Computed values

crystal, case, method, remark, "electronic adsorption energy ΔE_ads, exothermic negative [eV]"
"SiCl4 adsorbed on bare α-quartz SiO2(0001), closed by siloxane bridges", "coverage 0.70 per nm², intact", r²SCAN+rVV10, not checked against measurements, -0.34